- bare, unpassivated (10-10) GaN, F atom (bonded to Ga of the surface; F-surface Ga 1.78 Å) of reacted NF3 (split into N2 (with N from the slab, on Ga) and 3 × F (on Ga)), coverage = 1.01/nm2: HSE06 ΔSCF on r²SCAN+rVV10 geometries (remark: its lab check passed, but had no case like this; other products may be lower) core-level F 1s binding energy (from the vacuum level of the adsorbate-free surface, calibrated to one measured line) 688.08 eV
- monoclinic HfO2 (space group P21/c), Mg on Hf's site next to interstitial Cu, charge +2, spin 1/2, about C1 symmetry, nucleus: Hf with 7 O at 2.06 to 2.18 Å, 2.17 Å from the atom with the most spin: HSE06 (remark: hardly checked against measurements for such a metal; the isotropic part lacks core polarization) isotropic ¹⁷⁷Hf hyperfine coupling a -17.4 MHz, axial ¹⁷⁷Hf hyperfine coupling b (A∥ = a + 2b) -0.74 MHz
- reaction Ru(CH2CHCHCH2)(PhEt)* → Ru(cyclo[C(CHCH3)CHCHCHCHCH])(CH2CHCHCH2)* + H* on Ru(0001) precovered with 7.5 O per nm², 1.59 nm² cell, PhEt: ethylbenzene: harmonic transition-state theory on optB88-vdW//rev-vdW-DF2 (remark: the same calculation in rev-vdW-DF2 missed its lab check on clean surfaces' barriers; an adsorbate's ring lies on the surface, and has nearly left its metal; an adsorbed state may be short-lived; may be too fast, as any rise to the separated fragments isn't counted) log10 of the forward rate constant in s⁻¹ (200 °C) 9.3, log10 of the forward rate constant in s⁻¹ (300 °C) 9.9, log10 of the forward rate constant in s⁻¹ (400 °C) 10.3
- amorphous InGaZnO_x (In/Ga/Zn molar ratio 4/1/1), O atom (bonded to 3 In and 1 Ga; 3.28 Å from the defect) at an O vacancy (charge +2; the missing O was bonded to 2 In and 1 Ga; nearest metals In at 2.3 Å, Ga at 2.6 Å, In at 2.8 Å, Zn at 3.0 Å and In at 3.8 Å): r2SCAN (remark: not checked against measurements; a learned potential made the glass; without the cell's charged background, about 0.2 eV higher per unit of positive charge; with the core hole its sign may differ) initial-state O 1s binding-energy shift (relative to its element's mean in the defect-free film) 0.78 eV, initial-state O 1s binding-energy shift (relative to the same atom without the defect) 0.17 eV
- cluster of 4 Ta atoms on a MoSe2 monolayer, lowest-energy structure found, unreacted with the surface: PBEsol (remark: the same calculation in r2SCAN+rVV10 missed its lab check; rests on an intact structure that is metastable against reacting with the surface; the program warned about an electronic state) binding energy per atom against isolated adatoms (positive if bound) 2.86 eV, energy to detach one atom as an isolated adatom 3.96 eV, energy per atom relative to the bulk metal 3.23 eV, binding energy per atom against free atoms (positive if bound) 5.70 eV, energy to split into adsorbed clusters of 2 and 2 atoms 6.23 eV
- interstitial O near the interface of amorphous Al2O3 on amorphous InGaZnO4, 2.3 Å into the amorphous Al2O3 from interface 1, bonded to 1 Al + 1 In + 1 O at charge +1, bonded to 2 Al + 1 In at charge -2: HISS (remark: one site in one model; includes a wider rearrangement of the stack; the defect moves or rebonds away from this site; not converged with the cell's size; its depth differs with its charge; the same calculation in HSE06 missed its lab check) transition level above valence band of amorphous InGaZnO4 (0/-2) 2.03 eV
- bixbyite indium oxide, pair made of a Mo atom occupying an In lattice site and a Mg atom occupying an In lattice site, charge +1, spin 1/2, on the In site with 6 O at a mean 2.18 Å and the In site with 6 O at a mean 2.19 Å, about C1 symmetry, nucleus: In with 6 O at 2.10 to 2.39 Å, 3.39 Å from the atom with the most spin: HSE06 quadrupole coupling eQVzz/h of ¹¹⁵In -102 MHz, field-gradient asymmetry η 0.72, net spin on the atom (in its Voronoi cell) 0.002 electrons, net s spin on the atom (in its PAW sphere) 0.002 electrons, net p spin on the atom (in its PAW sphere) 0.001 electrons
- amorphous In-Ga-Zn oxide (In:Ga:Zn = 1:3:6), Zn atom (with a share of the trapped electrons; neighbours O at 1.93, 2.02 and 2.12 Å; nearest metal Zn at 2.51 Å; 2.54 Å from the defect) at interstitial H (charge -1; as a hydroxyl; nearest metals Zn at 2.5 Å, Ga at 2.5 Å, Zn at 2.5 Å, Ga at 2.7 Å and Zn at 3.0 Å): r2SCAN (remark: a learned potential made the glass; metals trap two of the electrons, and in HSE06 such forms are almost never as stable as charge +1; includes a lasting rearrangement of the glass) gain of s electrons in the atom's sphere (relative to the same atom without the defect) 0.09
- Ga-Zn-O in the amorphous phase (Ga:Zn at. ratio 1:5), Ga atom (with a share of the trapped electrons; neighbours O at 1.89, 1.91 and 1.92 Å; nearest metal Zn at 2.68 Å; 1.46 Å from the defect) at an O vacancy (charge 0; the missing O was bonded to 1 Ga and 2 Zn; nearest metals Ga at 1.5 Å, Zn at 1.5 Å, Zn at 1.8 Å, Ga at 3.1 Å and Zn at 3.2 Å): r2SCAN (remark: such values missed their lab check; a learned potential made the glass) quadrupole coupling C_Q of ⁷¹Ga -15.7 MHz, field-gradient asymmetry η 0.53
- zincblende gallium arsenide (space group F-43m), pair made of a vacant As site and an O atom occupying an As lattice site, spin state with total moment 1 μB for defect charge +1 and 0 μB for defect charge 0, metastable form of the defect at charge +1: DD-r²SCAN (remark: one charge is never the lowest (negative U)) mass-weighted displacement ΔQ between the charge states (+1/0) 10.92 amu^½ Å, largest displacement of an atom between the charge states (+1/0) 0.87 Å
- In-Ga-O in the amorphous phase (In:Ga at. ratio 2:1), O atom (bonded to 3 In and 1 Ga at 1.91 to 2.52 Å), quenched sample no. 4, free of defects: LAK on r²SCAN geometries (remark: such values missed their lab check; a learned potential made the glass; the sign means little, as η is near 1) quadrupole coupling C_Q of ¹⁷O -2.91 MHz
- trimolybdenum silicide (space group Pm-3n), Mn diffusion by exchange with a vacancy, substitutional on the Mo site, paired with a Mo vacancy, chemical potentials limited by the elemental phases or spontaneous vacancy formation, competing compounds neglected: RPBE on r²SCAN geometries (remark: the same calculation in r2SCAN missed its lab check; an upper bound; diffusion in real samples may be far faster) activation energy of diffusion with equilibrium vacancies (Mo-rich) 4.24 eV, activation energy of diffusion with equilibrium vacancies (Si-rich) 3.83 eV
- atomic P on the ferromagnetic Ni(111) surface, 2.1 P atoms/nm², most stable site: r²SCAN+rVV10 on rescaled rev-vdW-DF2 geometries (remark: the same calculation in rev-vdW-DF2 missed its lab check on pure metals) adsorption energy (P taken from gaseous PH3 minus 3/2 H2, negative if exothermic) -1.55 eV
- alpha-alumina (space group R-3c), N interstitial, net charge +3 per defect, number density 1 x 10^20/cm^3, scattering by free charge carriers excluded: PBEsol (partly with r²SCAN force constants) + T-matrix and Boltzmann transport (remark: the same calculation in r2SCAN missed its lab check on dopants that give free carriers; the defect's scattering is probably a little low) mean phonon-defect scattering rate from the force-constant change alone (2 THz) 1.8 ns⁻¹, mean phonon-defect scattering rate from the force-constant change alone (3 THz) 10 ns⁻¹, mean phonon-defect scattering rate from the force-constant change alone (4 THz) 40 ns⁻¹, mean phonon-defect scattering rate from the force-constant change alone (6 THz) 290 ns⁻¹, mean phonon-defect scattering rate from the force-constant change alone (8 THz) 260 ns⁻¹, mean phonon-defect scattering rate from the force-constant change alone (12 THz) 250 ns⁻¹
- the aqueous cleavage of the Zr-N bond of ZrF3-NHZr(OH)3 (a cluster model of the oxidised surface of a nitride of Zr) by F⁻, 3 further explicit waters, etchant at 1 mol/L, a path on which the metal first binds the new group: PBE0-D3(BJ)/SMD//B3LYP-D4 (remark: this method missed its lab check; the change with temperature is unreliable; the metal has fewer neighbors than in many solids, so may react far more easily than its film; the metal may hold too few waters; ωB97M-V's barriers on metals are below measured ones; forms with a further bridge, which can be much lower, were left out) log10 of the Eyring rate per bond in s⁻¹ (80 °C, 1 mol/L of etchant) 2.3
- m-zirconia, pair made of a vacant O site and a Nb atom occupying a Zr lattice site, charge -2, spin 1/2, on the O site with 4 Zr at a mean 2.21 Å, about C1 symmetry, nucleus: Nb with 6 O at 2.07 to 2.36 Å, part of the defect and with the most spin: HSE06 (remark: transition-metal guests' couplings missed their lab check; the orbital term is left out, and may be large) axial ⁹³Nb hyperfine coupling b (A∥ = a + 2b) -64.8 MHz